Simulation summary

crystal, system, method, remark, result
perovskite BaZrO₃ with 2 substitutional N_O and 1 V_O in 8 formula units, "most stable configuration found, stress-free, Pm symmetry, pseudocubic setting (a ≤ b ≤ c)", PBEsol, not checked against measurements; its symmetry isn't settled, a-axis lattice constant 4.177 Å; b-axis lattice constant 4.180 Å; lattice constant c 4.201 Å; formula unit volume Vfu 73.37 Å3; average bond angle at the anions bridging octahedra 172.6 °; maximum lattice angle deviation from 90° 0.1 °
3C-SiC, "rhodium substitutional on silicon, 3C polytype, charge -1, spin 1, about Cs symmetry, nucleus: Rh with 4 C at 2.02 Å, part of the defect and with the most spin", PBEsol on HSE06 geometries, "transition-metal guests' couplings missed their lab check; the ground state is unsure; the orbital term is left out, and may be large", ¹⁰³Rh isotropic hyperfine parameter a 2.84 MHz; anisotropic ¹⁰³Rh hyperfine constant b (A∥ = a + 2b) 2.00 MHz
reaction Ti(CH3)2Cp2(g) + 4 SiH2I2(g) → TiSi(s) + SiI4(g) + 6 C2H4(g) + 2 SiI2(g), -, ωB97M-V with measured sublimation enthalpies and rev-vdW-DF2's formation energy of the solid, this method missed its lab check, ΔH_298K for the reaction 3.38 eV
clean wurtzite ZnO(101̄0), "surface O atom (bonded to H and 3 Zn; level with the adsorbate-free surface's top heavy atom) beside reacted HBr (split into Br (on Zn) and H (on O)), adsorbed at a surface density of 0.75 × 10¹⁴ per cm²", r²SCAN ΔSCF on r²SCAN+rVV10 geometries, "its lab check passed, but had no case like this; other products may be lower", "O 1s core ionization energy (relative to the vacuum level of the surface with no adsorbate, calibrated using one experimental peak) 537.57 eV; oxygen 1s core-electron binding energy shift (ΔCEBE) from the same level in the substrate 2.10 eV; O 1s core-level shift excluding final-state screening, relative to the same line of the substrate 1.04 eV; ΔBE_final(O 1s) vs. substrate peak 1.06 eV"
"amorphous multicomponent oxide with In, Ga and Zn cations in a mole ratio of 3:1:1", "In atom (bonded to 5 O and 1 H; to 5 O without the defect; 2.25 Å from the defect) at an O vacancy with one H 2.9 Å away (charge -1; as H on metal; the missing O was bonded to 2 In, 1 Ga and 1 Zn; the metals nearest to the vacant site are Ga at 1.4 Å, In at 2.0 Å, In at 2.2 Å, Zn at 2.4 Å and Ga at 3.2 Å)", r2SCAN, "such values missed their lab check, which had only other elements; a learned potential made the glass; the structure isn't a minimum in HSE06; it may ionize in a larger cell; metals trap two of the electrons, and in HSE06 such forms are almost never as stable as charge +1; the sign means little, as η is near 1", QCC C_Q for In-115 245 MHz; EFG asymmetry parameter η 0.98
OH-terminated amorphous InGaZnO₄ (6.9 OH nm⁻²), "band of the bend of OH bonded to Ga and In (the lower in wavenumber of 2 such; one mode per cell) at the reacting site before the step O-H* + Si2Cl6 → O-Si(SiCl3)Cl2* + HCl (SiCl3 = trichlorosilyl), cell area 1.2 nm²", PBEsol, "such values missed their lab check in r2SCAN+rVV10; one small patch, and a learned potential made the glass; less sure, as it couples to atoms that were held", harm. freq. 406 cm⁻¹
(001)-oriented polar orthorhombic Hf₀.₅Zr₀.₅O₂ (space group Pca2_1) between short-circuited titanium-terminated TiN(111) electrodes, "8 cation planes thick, ordered alloy, rock-salt TiN strained to fit the film, abrupt single-domain model, polarization counted from cubic fluorite, with Hf in place of all the outermost cations at its top interface, polarized toward the top interface, planes counted from the interface that the polarization points away from", r²SCAN+rVV10, not checked against measurements, average atoms-in-molecules (AIM) charge per cation in cation layer 1 2.21 e; average atoms-in-molecules (AIM) charge per cation in cation layer 2 2.67 e; average atoms-in-molecules (AIM) charge per cation in cation layer 3 2.67 e; average atoms-in-molecules (AIM) charge per cation in cation layer 4 2.67 e; average atoms-in-molecules (AIM) charge per cation in cation layer 5 2.67 e; average atoms-in-molecules (AIM) charge per cation in cation layer 6 2.67 e
gas-phase abstraction from Al(CH₃)₃ by atomic fluorine to form Al(CH₂)(CH₃)₂ and HF, -, ωB97X-D3(BJ), -, "first reactant's reacting C–H bond length 1.10 Å; Mayer bond order in reactant 1 of the C–H bond involved in the reaction 0.94; q(Al) (Hirshfeld, reactant 1) 0.59 e; first-reactant Hirshfeld net charge on the reacting C -0.32 e"
ligand-exchange pathway from Sn(CH₃)Cl + Al(CH₃)₃ to Sn(CH₃)₂ + Al(CH₃)₂Cl in the gas phase, -, ωB97X-D3(BJ), -, newly formed Sn–C bond distance in product 1 2.17 Å; Mayer bond order of the new Sn-C bond in the first product 1.02; Hirshfeld charge of Sn in the first product 0.34 e; length of the newly formed Al–Cl bond in the second product 2.11 Å; Mayer's bond order for the new aluminum-chlorine bond in the second-listed product 1.14; Hirshfeld charge on Al in the second product 0.58 e
GaN, "molybdenum substitutional on gallium, charge +1, spin 1, about C3v symmetry, nucleus: N with 1 Mo at 1.97 Å and 3 Ga at 1.98 to 1.99 Å, 1.97 Å from the atom with the most spin, mean of 3 alike", HSE06, -, ¹⁴N isotropic hyperfine coupling constant -2.69 MHz; ¹⁴N anisotropic hyperfine constant b (A∥ = a + 2b) -0.85 MHz; ¹⁴N nuclear quadrupole coupling constant -0.48 MHz; EFG asymmetry parameter η 0.49; spin-up minus spin-down electron count in the atom's Voronoi cell 0.055 electrons; PAW-sphere s spin population of the atom -0.002 electrons
cubic BN, "carbon substitutional on boron, total magnetic moment 1 μB for q = 0 and 0 μB for q = -1", HSE06, one charge is never the lowest (negative U); such energies were too low in their lab check, vertical photoionisation energy for electron release from charge state -1 3.95 eV; vertical emission energy for recombination of a valence band hole with the defect in charge state -1 1.84 eV
"isolated Mn atom adsorbed on a bare, distorted cubic TaN(100) slab", -, r²SCAN+rVV10, "this method missed its lab check on metal adatoms; the slab's magnetism may be an artefact; a soft, vacancy-free slab, unlike the real crystal", energy change on adsorbing an isolated atom on the surface (negative if bound) -2.190 eV
Hf(HI)(NH)I₂* formation from Hf(NH₂)I₃* on Hf/N-terminated HfN(100), -, rev-vdW-DF2, this method puts whole depositions too far uphill, "surface reaction energy ΔE, each adsorbate in its own cell 2.38 eV"
reaction Zr(CH3)* + H* → Zr* + CH4* on Si-terminated ZrSi2(021) (axes c < a < b), -, optB88-vdW//rev-vdW-DF2, this method puts whole depositions too far uphill, "surface reaction energy ΔE, each adsorbate in its own cell 0.30 eV"
Co_W with adjacent adsorbed H in monolayer 2H-WSe₂ without substrate, -, rev-vdW-DF2, "a lower bound, as the guest's own compounds aren't counted; not checked against measurements", "formation energy in the neutral charge state (W-rich limit, μ_Co from hcp Co, μ_H from H₂ gas) 2.91 eV; formation energy in the neutral charge state (Se-rich limit, μ_Co from hcp Co, μ_H from H₂ gas) 1.43 eV"
amorphous In-Zn oxide (In:Zn = 1:5), "O atom (bonded to 1 In and 3 Zn; 3.00 Å from the defect) at interstitial H (charge -1; as H on metal; nearest metals In at 1.8 Å, Zn at 1.8 Å, Zn at 2.8 Å, Zn at 2.9 Å and Zn at 3.0 Å)", r2SCAN, "not checked against measurements; a learned potential made the glass; usually not the lowest form at this charge; without the cell's charged background, about 0.2 eV higher per unit of positive charge; with the core hole its sign may differ", "O 1s binding energy shift in the initial-state approximation, relative to the O mean in the pristine film 0.09 eV; initial-state oxygen 1s core-electron binding energy minus that of the same atom without the defect 0.00 eV"
adsorbate-free Si(001)-(2x1), "gain peak (mostly the Ge-H stretch of GeH bonded to Ge and two Si) in the infrared difference spectrum (after less before, reacting groups only, field normal to the surface, 20 cm-1 line width) of the step Ge2H6(g) → Ge2H5* + H* (at the two atoms of one dimer (bare Ge and bare Ge)), cell area 2.4 nm²", r²SCAN+rVV10, the product may have lower forms, harm. freq. 2064 cm⁻¹
clean (110) surface of molybdenum, "band of the W-F stretch of F bonded to W (one mode per cell) at the reacting site after the step WF6 → WF5* + F*, cell area 1.1 nm²", r²SCAN+rVV10, such values missed their lab check in r2SCAN+rVV10; the product may have lower forms, harm. freq. 620 cm⁻¹
α-cristobalite SiO₂(101) surface with 4.9 single silanol groups per nm², "band of the torsion of OH bonded to Si (the higher in wavenumber of 2 such; one mode per cell) at the reacting site after the step Hf-O-H* + InMe3 → Hf-O-InMe2* + CH4 (earlier: HfCl4 binds at O-H and loses Cl as HCl, then H2O replaces the grafted group's Cl with OH, releasing HCl (three times)), cell area 1.6 nm²", r²SCAN+rVV10, not checked against measurements; the product may have lower forms, IR intensity per cell with the field normal to the surface 1.4 km/mol
amorphous In-Ga-Zn oxide (In:Ga:Zn = 2:1:3), "O atom (bonded to 4 Zn; 3.35 Å from the defect) at an O vacancy holding two H (charge +2; as one H on metal and a hydroxyl; the missing O was bonded to 2 In and 2 Zn; nearest metals In at 2.1 Å, In at 2.2 Å, Zn at 2.6 Å, Zn at 3.1 Å and Zn at 3.2 Å)", r2SCAN, such values missed their lab check; a learned potential made the glass, electric quadrupole coupling constant C_Q of the O-17 nucleus -2.47 MHz; EFG asymmetry parameter η 0.64
"aqueous cleavage of the Zn-O bond of Zn(OH)(H2O)2-OZn(OH)(H2O)2 (a cluster model of an oxide of In, Ga, Zn or Sn, such as IGZO or ITO) by two HF", "pathway with the new ligand coordinating to the metal first, 3 additional explicit waters, preformed etchant complex at 1 mol/L", ωB97M-V/SMD//B3LYP-D4, "this method missed its lab check; in ωB97M-V/SMD it lies below a neighboring minimum, so is no barrier from that side; includes the metal's uptake of water; the metal may hold too few waters; forms with a further bridge, which can be much lower, were left out", free energy of the Zn–O bond-breaking transition state TS4 relative to the isolated reactants at 25 °C -45.3 kJ mol⁻¹
"amorphous multicomponent oxide with In, Ga and Zn cations in a mole ratio of 1:3:6", "O atom (bonded to 1 Ga and 3 Zn; 2.78 Å from the defect) at interstitial H (charge -1; as H on metal; nearest metals Zn at 1.7 Å, Zn at 1.8 Å, Zn at 1.9 Å, Zn at 2.4 Å and Ga at 3.1 Å)", LAK on r²SCAN geometries, such values missed their lab check; a learned potential made the glass; usually not the lowest form at this charge; includes a lasting rearrangement of the glass, electric quadrupole coupling constant C_Q of the O-17 nucleus -2.97 MHz
pristine AlN(101̄0), "ordered monolayer of the phosphonic acid C12H27O3P (R-PO(OH)2 → RPO3H* + H*, R = dodecyl, H* on a surface anion)", r²SCAN+rVV10 on rev-vdW-DF2 geometries, "not checked against measurements; a small difference, which magnifies errors; at one density or more, protons moved, so the layer isn't quite the equation's product; at one density or more, the molecules pull a cation off the surface, and may etch it", reaction energy per additional molecule as coverage goes from 3.24 to 4.32 nm⁻² (negative if favourable) -4.2 eV
bare Ru(0001), "band of the antisymmetric N-C stretch of CH3 bonded to N (mixed with the rock of CH3 bonded to N; the lower in wavenumber of 2 such; one mode per cell) at the reacting site after the step Hf(NMe2)4 → Hf(NMe2)3* + NMe2*, 1.0 nm² cell", PBEsol, not checked against measurements; the product may have lower forms, IR intensity per cell with the field normal to the surface 0.0 km/mol